First-principles data

| Formula | Case | Theory | Remark | log K value for the reaction at 25 °C |
|---|---|---|---|---|
| TeO(OH)2(H2O) + C6H6O2 = Te(C6H4O2)(OH)2 + 2 H2O (aqueous) | ligand, in any protonation state: catecholate | r²SCAN-D4/SMD//B3LYP-D4 with no outer waters | not checked against measurements, and ωB97M-V/SMD's mean absolute error on binding constants is 9.3 log units | 5.4 |
| the aqueous equilibrium [Ti(OH)4(H2O)2] + C6H15NO3 ⇌ [Ti(C6H13NO3)(OH)2] + 4 H2O | ligand, in any protonation state: triethanolamine | PBE0-D3(BJ)/SMD//B3LYP-D4 with 12 explicit outer waters | not checked against measurements, and ωB97M-V/SMD's mean absolute error on binding constants is 2.5 log units | 13.7 |
| formation of [MoO2(C2HO4)2(C2O4)]²⁻ from [MoO2(C2O4)2]²⁻ and C2H2O4 in aqueous solution | ligand, in any protonation state: oxalate | PBE0-D3(BJ)/SMD//B3LYP-D4 with no outer waters | not checked against measurements, and ωB97M-V/SMD's mean absolute error on binding constants is 9.3 log units | -4.6 |
| aqueous-phase ligand exchange between [Pt(OH)4(H2O)2] and C3H4N2 yielding [Pt(C3H4N2)(OH)4(H2O)] + H2O | ligand, in any protonation state: imidazole | PBE0-D3(BJ)/SMD//B3LYP-D4 with 12 explicit outer waters | not checked against measurements, and ωB97M-V/SMD's mean absolute error on binding constants is 2.5 log units | 10.7 |
| the aqueous equilibrium [TaO(C6H4O2)(OH)2(H2O)]⁻ + C6H6O2 ⇌ [Ta(C6H4O2)2(OH)2]⁻ + 2 H2O | ligand, in any protonation state: catecholate | PBE0-D3(BJ)/SMD//B3LYP-D4 with no outer waters | not checked against measurements, and ωB97M-V/SMD's mean absolute error on binding constants is 9.3 log units | 8.2 |
| aqueous-phase ligand exchange between [TeO(OH)2(H2O)2] and C4H6O6 yielding [Te(C4H4O6)(OH)2(H2O)2] + H2O | ligand, in any protonation state: L-tartrate | r²SCAN-D4/SMD//B3LYP-D4 with 12 explicit outer waters | not checked against measurements, and ωB97M-V/SMD's mean absolute error on binding constants is 2.5 log units | 3.1 |
| aqueous ligand exchange reaction [TiO(OH)4]²⁻ + C9H7NO → [TiO(C9H6NO)(OH)3]²⁻ + H2O | ligand, in any protonation state: 8-hydroxyquinolinate | PBE0-D3(BJ)/SMD//B3LYP-D4 with no outer waters | not checked against measurements, and ωB97M-V/SMD's mean absolute error on binding constants is 9.3 log units | 4.5 |
| the aqueous equilibrium [CrO2(OH)2] + C3H4O4 ⇌ [CrO2(C3H3O4)(OH)(H2O)] | ligand, in any protonation state: malonate | r²SCAN-D4/SMD//B3LYP-D4 with 12 explicit outer waters | not checked against measurements, and ωB97M-V/SMD's mean absolute error on binding constants is 2.5 log units; a species often fell apart among outer waters; a species may have a lower form | -6.1 |